Computed values

rVV10 run on Ni2BaPAs (P4mm, no. 99), ferromagnetic (remark: doubtful) finished: density of states within about 0.4 eV of the Fermi level = 0.667 states/eV per atom, spin polarisation near the Fermi level = -23.53 %
LDA run on ordered W0.5Mo0.5Se1.75Te0.25 (Pm, no. 6) finished: calculated smallest direct gap = 1.170 eV
PET-OMat-S (machine-learned potential) run on VMnP2 (P-3m1, no. 164) (remark: without LO-TO splitting) finished: top optical phonon = 383 cm⁻¹
LDA run on IrTiO4 (I-4m2, no. 119) finished: density of states within about 0.2 eV of the Fermi level = 0.619 states/eV per atom
r²SCAN run on VTaH (Cm, no. 8), (001) biaxial strain, ε = -3% finished: density of states within about 0.2 eV of the Fermi level = 0.556 states/eV per atom, mean Fermi velocity = 4.745 10⁵ m/s
PBE run on Cu4Fe10MnGe5 (R-3m, no. 166) finished: volume = 12 Å³ per atom
r2SCAN+rVV10 run on TeCr3O8 (Pm) (remark: doubtful: it includes the strain energy of another functional's geometry) finished: energy of formation = -1.8 eV per atom
mBJ run on AlInYN3 (I4mm, no. 107), lattice fixed to that of YInGaN3 finished: hole mass (harmonic mean over directions) = 0.423 m_e
r²SCAN run on GeSi2O6 (C222), at 12 GPa (remark: doubtful) finished: hole mass (harmonic mean over directions) = 2.268 m_e
PBEsol run on Al4InBN6 (P3m1, no. 156) finished: hole mass (harmonic mean over directions) = 0.740 m_e
r²SCAN run on CrBa2Si2O8 (Pba2, no. 32) finished: net moment = 0.2 μB per atom
PBE0@PBE run on In2GaAlP4 (I-4) finished: calculated smallest direct gap = 2.936 eV
PBEsol run on Sn2GeTe3 (P-3m1), +1.6% biaxial strain in the (10-10) plane finished: energy relative to the unstrained cell = 3.873 meV/atom, mean in-plane stress, positive in tension = 1.389 GPa
PBE+D3(BJ) run on Sb2S3 (R-3m), -1.5% biaxial strain in the (0001) plane finished: lattice constant a = 3.824 Å, lattice constant c = 27.62 Å, density = 4.837 g/cm³, mean distance to the nearest neighbour = 2.693 Å, shortest distance from S to its first shell of neighbours = 2.652 Å, longest distance from S to its first shell of neighbours = 2.860 Å [experimental value: unstrained Sb2S3 (orthorhombic, Pnma): density 4.61 g/cm³ (single crystal, 293 K)]
HSE06@PBE run on Ta2O5 (Pmmn, no. 59) finished: calculated band gap = 4.0 eV [experimental value: Ta2O5 (phase not stated): band gap 4.0 eV]
MACE-MPA-0 (machine-learned potential) run on NbHfCN (R3m, no. 160), at 5 gigapascals finished: volume = 11 Å³ per atom
HSE06@PBE run on GeSSe, sheet finished: calculated smallest direct gap = 1.401 eV
LDA run on ordered AlAs0.75P0.25 (P-43m, no. 215) finished: mean electron mass = 0.30 electron masses
PBE+D3(BJ) run on ordered Ga0.5Al0.5P0.5Sb0.5 (P3m1, no. 156) finished: volume = 24 Å³ per atom
PBEsol run on Ir3La (R-3m, no. 166), (0001) biaxial strain, ε = +1.6% finished: energy relative to the unstrained cell = 10.25 meV/atom, mean in-plane stress, positive in tension = 5.496 GPa
optB88-vdW run on In2O (Pn-3m, no. 224) finished: calculated band gap = 0.0 eV
r²SCAN run on ordered Hf3Ta0.5Nb0.5C4 (C2/m, no. 12), biaxially strained by -4.5% in the (001) plane, cell otherwise fixed (remark: doubtful) finished: energy relative to the unstrained cell = 115.5 meV/atom
LAK run on ordered HfSn0.5Si0.5O4 (I-4m2, no. 119), (001) biaxial strain, ε = +1.5% finished: hole mass (harmonic mean over directions) = 3.774 m_e, energy relative to the unstrained cell = 5.248 meV/atom, mean in-plane stress, positive in tension = 5.182 GPa
HSE06@PBE run on GeC (P63/mmc, no. 194) finished: calculated band gap = 1.0 eV
MACE-MPA-0 (machine-learned potential) run on Na3SbO4 (I-43m, no. 217) (remark: without LO-TO splitting) finished: top optical phonon = 686 cm⁻¹
PBE run on Nb3Ta3As2P4 (Cm, no. 8) finished: volume = 16 Å³ per atom
PBEsol run on SnZrPb2O6 (P4mm, no. 99) finished: calculated band gap = 2.3 eV
PBE+D3(BJ) run on antifluorite Li2Te (Fm-3m, no. 225) finished: calculated band gap = 2.4 eV
PBEsol run on ordered Sn0.5Ge0.5 (I-4m2, no. 119), +1.2% strain applied along the [110] axis finished: density of states within about 0.2 eV of the Fermi level = 0.434 states/eV per atom, mean Fermi velocity = 12.60 10⁵ m/s, uniaxial stress, positive in tension = 1.292 GPa
PBE+D2 run on SbBAs2 (P-3m1, no. 164) finished: density of states within about 0.2 eV of the Fermi level = 0.365 states/eV per atom
CHGNet 0.3.0 (machine-learned potential) run on wurtzite AlAs (P63mc), +3% biaxial strain in the (0001) plane, other dimensions held finished: lowest optical phonon at the zone centre (negative if imaginary) = 32.17 cm⁻¹
PBEsol run on Ni2PdPtGe4 (Pm, no. 6), biaxially strained by +2% in the (001) plane, cell otherwise fixed finished: energy relative to the unstrained cell = 11.80 meV/atom, mean in-plane stress, positive in tension = 6.230 GPa